Computed values

Q: What does DD-PBE0 on HSE06 geometries give for Cl on O's site next to Mg on Zr's site in monoclinic ZrO2 [P21/c] (charge 0, spin 1/2, on the O site with 3 Zr at a mean 2.09 Å, about C1 symmetry, nucleus: Zr with 7 O at 2.05 to 2.33 Å, 2.15 Å from the atom with the most spin) (remark: this charge is never the stable one; the isotropic part is numerically unsure by about 3 MHz; the isotropic part lacks core polarization)?
A: The ⁹¹Zr isotropic hyperfine coupling constant is 9.86 MHz.

Q: What does harmonic transition-state theory on r2SCAN+rVV10//rev-vdW-DF2 give for the reaction CH3OH* → CH3* + OH* on Ir(211) precovered with 12.8 F per nm² (1.09 nm² cell) (remark: the same calculation in rev-vdW-DF2 missed its lab check on clean surfaces' barriers; the barrier may be far too high, as the path may not begin at the reactant's lowest pose; any barrier to entering the layer is left out)?
A: The log10 of the reactive sticking coefficient at 300 °C, neglecting site blocking by the layer is -7.3.

Task: estimate the HSE06-D3(BJ)//r2SCAN+rVV10 result for the reaction O-H* + Cu(hfac)2 → O-Cu(hfac)* + Hhfac (first ligand exchange) on monoclinic HfO₂(1̄11) ALD starting surface with 2.3 terminal hydroxyls and 2.3 bridging hydroxyls (OH) per nm² (1.31 nm² supercell) (remark: r2SCAN+rVV10 missed its lab check on barriers; a higher saddle may lie on the way; a lower path may exist).
Answer: activation barrier relative to the adsorbed state 1.12 eV, transition-state energy relative to the separated reactants -1.38 eV, barrier for the back reaction out of an intermediate 0.36 eV and overall activation energy, largest rise from any state to a later one, with desorption included 2.11 eV

Q: What does HSE give for sulfur replacing oxygen neighboring an oxygen vacancy in ZnO (charge +1, spin 1/2, about Cs symmetry, nucleus: Zn with 2 O at 1.93 Å and 1 S at 2.24 Å, with the most spin) (remark: this charge is never the stable one; the isotropic part lacks core polarization)?
A: The smallest-magnitude principal value of the ⁶⁷Zn hyperfine tensor is 90.9 MHz, the ⁶⁷Zn principal hyperfine coupling constant (intermediate in magnitude) is 91.2 MHz and the largest-magnitude principal value of the ⁶⁷Zn hyperfine tensor is 116 MHz.